{"formula": "CaIr2Si2 (calcium iridium silicide)", "sg": "I4/mmm, no. 139", "xc": "DFT-r2SCAN", "crystallographic density Dx [g cm⁻³]": 9.58, "decomposition energy ΔEd (compound minus competing phases) [meV atom⁻¹]": -117, "energy of cohesion [eV/atom]": 6.16, "Fermi-level density of states [per eV per atom]": 0.25}
{"formula": "Li5ON", "sg": "R-3m, no. 166", "xc": "DFT-r2SCAN", "crystallographic density Dx [g cm⁻³]": 1.85, "decomposition energy ΔEd (compound minus competing phases) [meV atom⁻¹]": 25, "energy of cohesion [eV/atom]": 3.30}